Al6Fe in Cmcm / vdW-DF3-opt1 / density of states within about 0.4 eV of the Fermi level: 0.339 states/eV per atom
BaPtZn in P63/mmc, neutral Ba vacancy, 24-atom cell, from the pure elements / HSE06 hybrid DFT (remark: doubtful: it includes the strain energy of another functional's geometry) / defect formation energy: 2.78 eV
VMg2O3 in Immm, neutral missing O atom (Va_{O}) (site 2 of 2), 48-atom supercell / r²SCAN+rVV10 / net spin moment of the cell: 0.000 μB / largest spin moment on one atom: 2.275 μB
(10-10) Al2CuRu3 surface in P-3m1, thickness t = 14.5 Å / BEEF-vdW / work function: 4.83 eV
Cr2MnAg2S6 in C2/m / HSE06 hybrid DFT / volume: 20.9 Å³/atom
Al2Ga2PSb3 in Pmm2 / DFT (PBEsol) / volume: 26.5 Å³/atom
(110) GaCu2Ti3 surface in P4/mmm, thickness t = 5.9 Å / DFT (PBEsol) / work function: 3.99 eV
NaMnCl3 in R-3 / r²SCAN+rVV10 / largest spin moment on one atom: 4.518 μB
Zn9Ru2La3 in C2/m, Ca on the La site (Ca_{La}) (17-fold site), substituted fraction x = 1/6 / r2SCAN meta-GGA / lattice constant a: 13.12 Å / lattice constant b: 9.652 Å / lattice constant c: 4.391 Å / mean distance from the doped site to its 17 nearest neighbours: 3.250 Å / change in volume per atom: -0.561 %
Y3Mg5 in Cmmm, Ca on the Mg site (Ca_{Mg}) (site 3 of 3), substituted fraction x = 1/20 / HSE06 hybrid DFT / density of states within about 0.4 eV of the Fermi level: 0.652 states/eV per atom
Sn6AuPd8 in R-3, Pt on the Pd site (Pt_{Pd}) (12-fold site), substituted fraction x = 1/16 / MS1 (remark: doubtful: it includes the strain energy of another functional's geometry) / substitution energy: 0.32 eV
Co3NiCu3 in R3m, Mn substituting for Co (site 3 of 3), 16.7% Mn / DFT (PBEsol) / density of states within about 0.4 eV of the Fermi level: 0.994 states/eV per atom / spin polarisation near the Fermi level: -47.15 % / net spin moment of the cell: 10.94 μB / largest spin moment on one atom: 1.707 μB
ordered Ba0.5Sr1.5Si3 in Amm2 / DFT (PBEsol) (remark: doubtful: the cell and its end members may not have kept one structure) / energy of mixing from Sr2Si3 and Ba2Si3 in the Cmcm structure: -0.399 meV/atom
SnPdSe3 in C2/m, neutral missing Pd atom (v_{Pd}), 30-atom supercell / HSE06 hybrid DFT (remark: doubtful) / calculated widest gap near the Fermi level: 0.624 eV
Zr3CN2 in P-6m2, neutral C interstitial, 36-atom cell, from the pure elements / DFT (PBEsol) / defect formation energy: 3.57 eV
AlGa4Cu3La2 in P-4m2 / DFT (PBEsol) / density of states within about 0.4 eV of the Fermi level: 0.485 states/eV per atom